Calculated properties

Task: estimate the r²SCAN+rVV10 result for the (331) surface of Cs2IrCl6 (Fm-3m) (ending in 2 Cl over CsCl).
Answer: outer atoms move out from slab middle (Cl) -0.03 Å

Task: estimate the DFT-r2SCAN result for Zr2Bi5O12(110) (C2/m) (terminated by a half layer of BiO2 over O).
Answer: outer atoms move out from slab middle (O) -0.10 Å and outer atoms move out from slab middle (Bi) -0.10 Å

Q: What does r²SCAN+rVV10 give for Sc2GeTe4(40-1) (C2/m) (terminated by a half layer of Ge over Te)?
A: The outer atoms move out from slab middle (Ge) is -0.33 Å.

Q: What does DFT-r2SCAN give for ordered Hg0.25Zn0.75S(010) (Pmn2_1) (terminated by HgZnS over S)?
A: The outer atoms move out from slab middle (Zn) is -0.56 Å, the outer atoms move out from slab middle (Hg) is -0.48 Å and the outer atoms move out from slab middle (S) is 0.13 Å.

Task: estimate the r²SCAN+rVV10 result for the (111) surface of PBr7 (Pnma) (ending in Br over Br and 2 Br).
Answer: outer atoms move out from slab middle (Br) 0.00 Å

Q: What does DFT-r2SCAN give for CuAu-type InMg(100) (terminated by a half layer of In over Mg)?
A: The outer atoms move out from slab middle (In) is -0.14 Å.

Task: estimate the DFT-r2SCAN result for the (100) surface of ZrGeSb (P4/nmm) (ending in ZrGeSb over ZrGeSb).
Answer: outer atoms move out from slab middle (Zr) -0.10 Å, outer atoms move out from slab middle (Ge) -0.07 Å and outer atoms move out from slab middle (Sb) 0.06 Å

Q: What does r²SCAN+rVV10 give for C14H18Cu2N2O14(1-10) (P-1) (terminated by O (out of CO) over H (out of 3 H), a half layer of H, a half layer of O, a half layer of C, a half layer of O, a half layer of H, 2 H (out of 3 H), CO, C (out of CO) and C2H2)?
A: The outer atoms move out from slab middle (O) is 0.06 Å.

Task: estimate the DFT-r2SCAN result for the (10-12) surface of CaPdTeO6 (P-31c) (ending in 2 O over 2 O and PdTe).
Answer: outer atoms move out from slab middle (O) 0.00 Å

Q: What does DFT-r2SCAN give for BaSi6N8(110) (Imm2) (terminated by a half layer of Ba over N)?
A: The outer atoms move out from slab middle (Ba) is -0.32 Å.

Task: estimate the r²SCAN+rVV10 result for C14H12CdN8S2(010) (P-1) (terminated by H over H and C).
Answer: outer atoms move out from slab middle (H) 0.21 Å

Task: estimate the DFT-r2SCAN result for the (111) surface of SrB6 (Pm-3m) (ending in 3 B over Sr).
Answer: outer atoms move out from slab middle (B) -0.21 Å